We ran PBE on AuAg9InSn [P4mm] (-1% uniaxial strain along [001]) and found that its average DOS within approximately ±0.4 eV of the Fermi level is 0.293 states/eV per atom, its strain-induced change in total energy is 0.160 meV per atom and its longitudinal stress in uniaxial tension (+) or compression (−) is -0.393 GPa. When PdSbI [No. 29] (under biaxial strain of -3% in the (001) plane) is calculated with rev-vdW-DF2, the average DOS within approximately ±0.4 eV of the Fermi level is 0.538 states/eV per atom, the strain-induced change in total energy is 10.61 meV per atom and the half-trace of the in-plane stress tensor (compression negative) is -2.254 GPa.